Calculated properties

Ir(111) with one Ir atom 4.4 Å below the surface replaced by I by BEEF-vdW on rescaled rev-vdW-DF2 geometries (remark: the same calculation in rev-vdW-DF2 missed its lab check on pure metals) -> substitutional formation energy E_f (μ_I from gaseous HI minus 1/2 H₂, μ_Ir from bulk solid Ir) 4.39 eV
amorphous InGaZnO4 of low density (5.24 g/cm³), O atom (bonded to 2 Ga and 1 Zn; 3.56 Å from the defect) at an O vacancy (charge +2; the missing O was bonded to 2 In, 1 Ga and 1 Zn; nearest metals Zn at 1.9 Å, Ga at 2.0 Å, In at 2.3 Å, In at 3.1 Å and In at 3.6 Å) by LAK on r²SCAN geometries (remark: such values missed their lab check; a learned potential made the glass; includes a lasting rearrangement of the glass) -> ¹⁷O quadrupole coupling C_Q (eQV_zz/h) 4.83 MHz